Formula	Symmetry	Case	Theory	Remark	Result
alpha-GeSe	Pnma, #62	Nb at the Ge position, dopant: Nb, 12.5%	r2SCAN0	doubtful: the moment doesn't fit the electron count, so bands are partly filled on this k-mesh	total spin magnetic moment of the cell 1.222 Bohr magnetons; largest atomic spin magnetic moment 0.988 Bohr magnetons
FrCu3S2	P-3m1, #164	neutral S antisite on the Cu site, cell size N_atoms = 36	DSH	doubtful	total spin magnetic moment of the cell 1 Bohr magnetons
In6P4AsSb	P3m1	Si substituting for As, 1 in 4	r²SCAN	doubtful: the moment doesn't fit the electron count, so bands are partly filled on this k-mesh	total spin magnetic moment of the cell 0.556 Bohr magnetons; largest atomic spin magnetic moment 0.066 Bohr magnetons
Ga7P6Sb	R3m, #160	neutral P monovacancy (site 4 of 6), cell size N_atoms = 42	r²SCAN	doubtful	total spin magnetic moment of the cell 1 Bohr magnetons; largest atomic spin magnetic moment 0.119 Bohr magnetons
CaSiN2	Pna21, #33	Ge at the N position (site 2 of 2), 1 of 16 replaced	GGA-PBEsol	-	total spin magnetic moment of the cell 1 Bohr magnetons; largest atomic spin magnetic moment 0.238 Bohr magnetons
Ca4AuAgN2	Pm	neutral Ag vacancy, 32-atom cell	GGA-PBEsol	doubtful: the moment doesn't fit the electron count, so bands are partly filled on this k-mesh	total spin magnetic moment of the cell 0.713 Bohr magnetons; largest atomic spin magnetic moment 0.022 Bohr magnetons
ReO3-type ScF3	-	Pb at the Sc position, 1 of 8 replaced	r2SCAN+rVV10	-	total spin magnetic moment of the cell 1 Bohr magnetons; largest atomic spin magnetic moment 0.261 Bohr magnetons
RbTlI2	R-3m, #166	Cd at the Tl position, 1 of 7 replaced	LDA	-	total spin magnetic moment of the cell 0.987 Bohr magnetons; largest atomic spin magnetic moment 0.293 Bohr magnetons